First-principles data

PBEsol predicts that PdCoGaAl (space group P4mm, No. 99) (at 4 GPa) has an a-axis lattice constant of 2.858 Å, a c of 6.130 Å, a mass density of 8.688 g/cm^3, a mean nearest-neighbor separation of 2.489 Å, a shortest bond length from Ga to its first coordination sphere of 2.446 Å and a maximum distance from Ga to its first-shell neighbors of 2.858 Å.
PBEsol gives RbO (space group F4̄3m, No. 216) a volume per atom of 29.9 Å3/atom.
PBE predicts that InGaO₃ (space group I4/mcm, No. 140) has a mass density of 6.820 g/cm^3, a mean nearest-neighbor separation of 2.014 Å, an a-axis lattice constant of 5.552 Å, a c of 7.347 Å and a mean In-site bond distance (CN = 4) of 2.250 Å.
rSCAN gives PtFe₃ (space group P4/mmm, No. 123) a calculated VBM–CBM gap of 0.00 eV.